Computed values

one boron atom incorporated on the nickel sublattice of NiSi at 1.6 Å below the Ni/Si-terminated (010) face, lattice parameters b < a < c, B moves off the lattice site on relaxation / BEEF-vdW on rescaled rev-vdW-DF2 geometries (remark: the same calculation in rev-vdW-DF2 missed its lab check on pure metals) / substitution energy (B taken from gaseous BH3 minus 3/2 H2, Ni returned to ferromagnetic solid Ni) 1.38 eV / segregation energy (from the like site 5.0 Å deep, negative if this site is favored) -0.57 eV
single Al-for-Co substitution 0.7 Å under the terminating Si plane of CoSi2(111), off-site relaxation of Al / BEEF-vdW on rescaled rev-vdW-DF2 geometries (remark: the same calculation in rev-vdW-DF2 missed its lab check on pure metals; the thin clean slab is slightly more stable with its upper planes slid) / substitution energy (Al taken from solid Al, Co returned to ferromagnetic solid Co) 1.12 eV / segregation energy (from the like site 3.8 Å deep, negative if this site is favored) -1.21 eV
Hf in place of one Ni atom 0.7 Å below the Ni-terminated δ-Ni2Si(100) surface, axes b < a < c / r2SCAN+rVV10 on rescaled rev-vdW-DF2 geometries (remark: the same calculation in rev-vdW-DF2 missed its lab check on pure metals; the clean slab may be magnetic) / substitution energy (Hf taken from solid Hf, Ni returned to ferromagnetic solid Ni) 0.54 eV
chlorine replacing one molybdenum atom 2.3 Å below the tetragonal MoSi2(110) surface terminated by molybdenum and silicon, off-site relaxation of Cl / RPBE on rescaled rev-vdW-DF2 geometries (remark: the same calculation in rev-vdW-DF2 missed its lab check on pure metals; a host atom moved far off its site; metastable, as a structure with a displaced host atom lies over 1 eV lower) / substitution energy (Cl taken from gaseous HCl minus ½ H2, Mo returned to solid Mo) 7.01 eV / segregation energy (from the like site 4.6 Å deep, negative if this site is favored) -0.38 eV
substitutional Cl at the Si site 3.0 Å below the Co/Si-terminated CoSi(100) surface / r2SCAN+rVV10 on rescaled rev-vdW-DF2 geometries (remark: the same calculation in rev-vdW-DF2 missed its lab check on pure metals; the slab may have a lower magnetic state; the clean slab may be magnetic) / substitution energy (Cl taken from gaseous HCl minus ½ H2, Si returned to solid Si) 5.09 eV
aluminum replacing one host atom in the outermost plane of the molybdenum (110) surface / rev-vdW-DF2 (remark: this method missed its lab check on pure metals) / substitution energy (Al taken from solid Al, Mo returned to solid Mo) -1.32 eV / segregation energy (from the like site 4.4 Å deep, negative if this site is favored) -0.78 eV
Pt in place of one Si atom in the top plane of the Ru/Si-terminated CsCl-type RuSi(110) surface / rev-vdW-DF2 (remark: this method missed its lab check on pure metals) / substitution energy (Pt taken from solid Pt, Si returned to solid Si) 1.47 eV / segregation energy (from the like site 4.2 Å deep, negative if this site is favored) -1.04 eV
substitutional Mg on one Si site 0.6 Å below the Si-terminated C54-TiSi2(111) surface, a < b < c setting, Mg relaxes off-site / BEEF-vdW on rescaled rev-vdW-DF2 geometries (remark: the same calculation in rev-vdW-DF2 missed its lab check on pure metals; the clean surface is partly reconstructed) / substitution energy (Mg taken from solid Mg, Si returned to solid Si) 0.73 eV / segregation energy (from the like site 4.4 Å deep, negative if this site is favored) -0.69 eV
single nitrogen atom substituted into the aluminum lattice 2.4 Å beneath the (111) face, off-site relaxation of N / r2SCAN+rVV10 on rescaled rev-vdW-DF2 geometries (remark: the same calculation in rev-vdW-DF2 missed its lab check on pure metals; metastable, as a structure with a displaced host atom lies lower) / substitution energy (N taken from gaseous NH3 minus 3/2 H2, Al returned to solid Al) 1.11 eV / segregation energy (from the like site 4.7 Å deep, negative if this site is favored) -0.04 eV
substitutional Ge at a lattice site 2.2 Å below the stepped Ir(211) surface / BEEF-vdW on rescaled rev-vdW-DF2 geometries (remark: the same calculation in rev-vdW-DF2 missed its lab check on pure metals) / substitution energy (Ge taken from solid Ge, Ir returned to solid Ir) 0.09 eV / segregation energy (from the like site 4.6 Å deep, negative if this site is favored) -0.47 eV
single Zn_Si defect 4.6 Å beneath the Si-terminated NiSi2(111) surface / BEEF-vdW on rescaled rev-vdW-DF2 geometries (remark: the same calculation in rev-vdW-DF2 missed its lab check on pure metals) / substitution energy (Zn taken from solid Zn, Si returned to solid Si) -0.28 eV
substitutional Br at a lattice site 2.2 Å below the stepped Rh(211) surface / rev-vdW-DF2 (remark: this method missed its lab check on pure metals) / substitution energy (Br taken from gaseous HBr minus ½ H2, Rh returned to solid Rh) 2.77 eV / segregation energy (from the like site 4.5 Å deep, negative if this site is favored) -0.40 eV
Cl-substituted θ-CuAl2(001) (Al-terminated, one Al → Cl, site depth 2.3 Å), off-site relaxation of Cl / BEEF-vdW on rescaled rev-vdW-DF2 geometries (remark: the same calculation in rev-vdW-DF2 missed its lab check on pure metals; metastable, as a structure with a displaced host atom lies over 1 eV lower) / substitution energy (Cl taken from gaseous HCl minus ½ H2, Al returned to solid Al) 2.14 eV / segregation energy (from the like site 4.7 Å deep, negative if this site is favored) 0.28 eV
In on Ta's site in amorphous Ta36Si14N50, mean over sites / r²SCAN (remark: not checked against measurements; a learned potential made the glass; only 1 site gave a value) / substitution energy (against bulk In and bulk Ta) 2.47 eV
Sn in place of one Si atom 1.5 Å below the Si-terminated IrSi(011) surface, axes b < a < c / RPBE on rescaled rev-vdW-DF2 geometries (remark: the same calculation in rev-vdW-DF2 missed its lab check on pure metals; metastable, as the impurity lies lower away from the site) / substitution energy (Sn taken from solid α-Sn, Si returned to solid Si) 1.78 eV
In_Ni in FM Ni(111) (site depth 4.0 Å) / r2SCAN+rVV10 on rescaled rev-vdW-DF2 geometries (remark: the same calculation in rev-vdW-DF2 missed its lab check on pure metals) / substitution energy (In taken from gaseous InH3 minus 3/2 H2, Ni returned to ferromagnetic solid Ni) -1.57 eV
Br replacing one Rh atom at a depth of 0.5 Å in Si-terminated RhSi(011) (MnP structure), lattice parameters b < a < c, Br moves off the lattice site on relaxation / rev-vdW-DF2 (remark: this method missed its lab check on pure metals; metastable, as the impurity lies lower away from the site) / substitution energy (Br taken from gaseous HBr minus ½ H2, Rh returned to solid Rh) 0.74 eV
Ru in place of one Si atom 1.9 Å below the Si-terminated NbSi2(10-12) surface / r2SCAN+rVV10 on rescaled rev-vdW-DF2 geometries (remark: the same calculation in rev-vdW-DF2 missed its lab check on pure metals) / substitution energy (Ru taken from solid Ru, Si returned to solid Si) 1.40 eV / segregation energy (from the like site 4.1 Å deep, negative if this site is favored) -0.56 eV
B substituting for one Si atom in the outermost atomic layer of Si-terminated TaSi2(10-12) / RPBE on rescaled rev-vdW-DF2 geometries (remark: the same calculation in rev-vdW-DF2 missed its lab check on pure metals) / substitution energy (B taken from gaseous BH3 minus 3/2 H2, Si returned to solid Si) 0.42 eV / segregation energy (from the like site 4.2 Å deep, negative if this site is favored) -0.25 eV
Al_Ni antisite 4.3 Å below the Al-terminated NiAl(100) surface / RPBE on rescaled rev-vdW-DF2 geometries (remark: the same calculation in rev-vdW-DF2 missed its lab check on pure metals; the clean slab may be magnetic) / substitution energy (Al taken from solid Al, Ni returned to ferromagnetic solid Ni) 1.64 eV
Cu_Co in FM Co(0001) (site depth 4.0 Å) / rev-vdW-DF2 (remark: this method missed its lab check on pure metals) / substitution energy (Cu taken from solid Cu, Co returned to ferromagnetic solid Co) 0.44 eV
single sulfur atom substituted into the palladium lattice 4.5 Å beneath the (111) face / r2SCAN+rVV10 on rescaled rev-vdW-DF2 geometries (remark: the same calculation in rev-vdW-DF2 missed its lab check on pure metals) / substitution energy (S taken from gaseous H2S minus H2, Pd returned to solid Pd) -0.01 eV
substitutional Mg at the Ir site 4.4 Å below the Al/Ir-terminated IrAl(110) surface / BEEF-vdW on rescaled rev-vdW-DF2 geometries (remark: the same calculation in rev-vdW-DF2 missed its lab check on pure metals) / substitution energy (Mg taken from solid Mg, Ir returned to solid Ir) 1.94 eV
substitutional Ir on the Ta site in amorphous Ta39Al14N47, arithmetic mean over sites / PBEsol on r2SCAN geometries (remark: not checked against measurements; a learned potential made the glass) / substitution energy (against bulk Ir and bulk Ta) 2.35 eV
Al in place of one Co atom 0.2 Å below the Al/Co-terminated CoAl(110) surface / r2SCAN+rVV10 on rescaled rev-vdW-DF2 geometries (remark: the same calculation in rev-vdW-DF2 missed its lab check on pure metals; the slab may have a lower magnetic state) / substitution energy (Al taken from solid Al, Co returned to ferromagnetic solid Co) -0.24 eV / segregation energy (from the like site 4.1 Å deep, negative if this site is favored) -1.98 eV
single bromine atom substituted into the platinum lattice 2.3 Å beneath the (111) face / r2SCAN+rVV10 on rescaled rev-vdW-DF2 geometries (remark: the same calculation in rev-vdW-DF2 missed its lab check on pure metals) / substitution energy (Br taken from gaseous HBr minus ½ H2, Pt returned to solid Pt) 2.88 eV / segregation energy (from the like site 4.6 Å deep, negative if this site is favored) -0.38 eV
Si in place of one Al atom 4.2 Å below the Al/Ru-terminated RuAl(110) surface / RPBE on rescaled rev-vdW-DF2 geometries (remark: the same calculation in rev-vdW-DF2 missed its lab check on pure metals) / substitution energy (Si taken from solid Si, Al returned to solid Al) -0.36 eV
Ta in place of one Si atom 3.1 Å below the Si-terminated PtSi(011) surface, axes b < a < c / r2SCAN+rVV10 on rescaled rev-vdW-DF2 geometries (remark: the same calculation in rev-vdW-DF2 missed its lab check on pure metals) / substitution energy (Ta taken from solid Ta, Si returned to solid Si) 1.58 eV / segregation energy (from the like site 5.1 Å deep, negative if this site is favored) -0.36 eV
single Hf_Al defect 1.1 Å beneath the Al-terminated Al3Ti(110) surface / rev-vdW-DF2 (remark: this method missed its lab check on pure metals) / substitution energy (Hf taken from solid Hf, Al returned to solid Al) 0.51 eV / segregation energy (from the like site 4.0 Å deep, negative if this site is favored) 0.03 eV
single chlorine atom substituted into the ruthenium lattice 4.2 Å beneath the (0001) face / BEEF-vdW on rescaled rev-vdW-DF2 geometries (remark: the same calculation in rev-vdW-DF2 missed its lab check on pure metals) / substitution energy (Cl taken from gaseous HCl minus ½ H2, Ru returned to solid Ru) 4.45 eV
Cu_Al in γ-TiAl(110) (Al termination, depth 5.5 Å), indices in the basis of the four-atom cell's lattice vectors / BEEF-vdW on rescaled rev-vdW-DF2 geometries (remark: the same calculation in rev-vdW-DF2 missed its lab check on pure metals) / substitution energy (Cu taken from solid Cu, Al returned to solid Al) 0.73 eV
single Sb_Al defect in the first atomic layer of RhAl(110) (Al/Rh termination) / RPBE on rescaled rev-vdW-DF2 geometries (remark: the same calculation in rev-vdW-DF2 missed its lab check on pure metals) / substitution energy (Sb taken from gaseous SbH3 minus 3/2 H2, Al returned to solid Al) -1.05 eV / segregation energy (from the like site 4.3 Å deep, negative if this site is favored) -2.80 eV